First-principles data

crystal, space group, theory, formation energy [eV per atom]
Ir1 Ni2 Si1, No. 123, r²SCAN, -0.4
Li4ScNp3S8, R-3m, r²SCAN, -1.9
Ca3AsP2, P-62m, r2SCAN+rVV10, -1.3
F6 Fr2 Li1 Tl1, No. 225, r²SCAN, -2.6